We ran DFT (PBEsol) on Zr5Al2C3 (zirconium aluminum carbide) (R-3m) (-0.8% uniaxial strain along [0001]) and found that its mean atomic volume is 16.1 A^3/atom.

We ran SevenNet-l3i5 (machine-learned potential) on CsRbLu2Se4 (P-1) (C2/m order) and found that its mean atomic volume is 31.0 A^3/atom.